Simulation summary

compound & system & method & remark & initial-state Ga 1s core-level binding energy shift relative to the Ga average in the defect-free film [eV] & initial-state contribution to the Ga 1s binding energy shift, referenced to the same atom with no defect present [eV] \\
\hline
amorphous InGaO_x (In/Ga = 1/1) & Ga atom (bonded to 4 O; to 5 O without the defect; 3.98 Å from the defect) at an O vacancy holding one H (charge +1; as H on metal; the missing O was bonded to 2 In and 2 Ga; nearest metals In at 2.2 Å, Ga at 2.4 Å, Ga at 2.4 Å, In at 2.8 Å and Ga at 3.4 Å) & DFT (r2SCAN) & not checked against measurements; a learned potential made the glass; without the cell's charged background, about 0.2 eV higher per unit of positive charge; with the core hole its sign may differ & 0.32 & 0.18 \\
amorphous phase of In-Ga-Zn-O with 2:1:1 cation stoichiometry & Ga atom (bonded to 5 O; 2.77 Å from the defect) at an O vacancy holding two H (charge 0; as two H on metals; the missing O was bonded to 2 Ga and 1 Zn; nearest metals Ga at 1.9 Å, Zn at 1.9 Å, Ga at 2.2 Å, Ga at 2.8 Å and In at 3.6 Å) & DFT (r2SCAN) & not checked against measurements; a learned potential made the glass; includes a lasting rearrangement of the glass; with the core hole its sign may differ & 0.07 & -0.07 \\